Computed values

low-cristobalite SiO2(101) (single-silanol coverage: 4.9 nm⁻²), band of the O-H stretch of weakly hydrogen-bonded OH bonded to Si (3 modes per cell) at the reacting site after the step O-SiMe3* + SiCl4 → O-SiCl3* + SiMe3Cl (earlier: SiMe3(NMe2) binds at O-H and loses NMe2 as HNMe2), cell covering 1.6 square nanometres / rev-vdW-DF2 (remark: such values missed their lab check in r2SCAN+rVV10; the product may have lower forms) / ω_harm (intensity-weighted mean): 3620 1/cm